Within DFT (PBEsol), Mo5Sn (Cmmm) is found to have an E_f of 0.13 eV atom⁻¹. Within DFT (PBEsol), La2RhSe (R-3m) is found to have an E_f of -1.26 eV atom⁻¹. CaNiAlSi2 (I-4m2) was studied in mBEEF, where its E_f equals -0.49 eV atom⁻¹. Within r2SCAN meta-GGA, In2Al3P4As (Imm2) is found to have an E_f of -0.58 eV atom⁻¹. Within r2SCAN meta-GGA, SnGe7C4 (P3m1, #156) is found to have an E_f of 0.60 eV atom⁻¹. Within DFT-LDA, Cs2Sb2SeTe3 (P1, #1) (remark: doubtful: it includes the strain energy of another functional's geometry) is found to have an E_f of -0.49 eV atom⁻¹. Within r2SCAN meta-GGA, FeAu (P4/nmm, #129) is found to have an E_f of 0.04 eV atom⁻¹. Tl4SbAsBi2 (I-4, #82) was studied in r2SCAN meta-GGA, where its E_f equals 0.13 eV atom⁻¹. Ta4ZrNbC2N4 (Cm, #8) was studied in MACE-MPA-0 (machine-learned potential), where its E_f equals -0.79 eV atom⁻¹. Within DFT (PBEsol), Zr2TiZn (P4/mmm, #123) is found to have an E_f of -0.12 eV atom⁻¹. WNbFe (Imma) was studied in DFT (PBEsol), where its E_f equals 0.23 eV atom⁻¹. ScCuSSe (P3m1, #156) was studied in PET-OMat-S+D3(BJ) (machine-learned potential), where its E_f equals -1.23 eV atom⁻¹.